When Zr-doped rutile TiO2 (2 Zr replacing Ti in 8 formula units) (one quasi-random cell, stress-free, space group P1, the ideal rutile cell's axes a ≤ b, single domain at 0 K and fixed strain) is calculated with r²SCAN+rVV10 with PBEsol's Born charges and ε∞ (remark: this method missed its lab check; the cell is polar, so this may be a frozen ferroelectric's response; undoped rutile TiO2 comes out much too soft), the Tr(ε_static)/3 is 118, the zero-frequency relative permittivity along a is 112, the total (electronic + ionic) dielectric constant along b is 140 and the static permittivity parallel to the c axis is 101.